First-principles data

CsEuCr2O8 [P-3m1] was studied in r2SCAN, where its magnetization M equals 0.50 μ_B/atom.